Computed values

Within PBE0-D3(BJ)/SMD//B3LYP-D4, acid hydrolysis of the Zn–S bond in the ZnS cluster model Zn(OH)(H2O)2-SH by aqueous H3O⁺ (3 additional explicit water molecules, 1 M etchant, hydrolysis) (remark: this method missed its lab check; the metal has fewer neighbors than in many solids, so may react far more easily than its film; the metal may hold too few waters; ωB97M-V's barriers on metals are below measured ones) is found to have a maximum Gibbs energy rise from the reactants or any minimum to a later transition state at 25 °C of 65.5 kJ mol⁻¹ and a lg(k/s⁻¹) per bond from Eyring theory at 25 °C and c(etchant) = 1 mol/L of 1.3.
MoI2(a) → MoI(a) + I(a) on the Si-terminated (110) face of Mo5Si3 was studied in harmonic transition-state theory on r2SCAN+rVV10//rev-vdW-DF2 (remark: the same calculation in rev-vdW-DF2 missed its lab check on barriers; the barrier may be too low, as DFT didn't follow the whole path), where its 200 °C forward rate constant, log10(k/s⁻¹) equals -4.1, its 300 °C forward rate constant, log10(k/s⁻¹) equals -1.2, its 400 °C forward rate constant, log10(k/s⁻¹) equals 0.9 and its common logarithm of the rate constant of the back reaction in s⁻¹ per site, at 300 °C and unit coverages equals 4.2.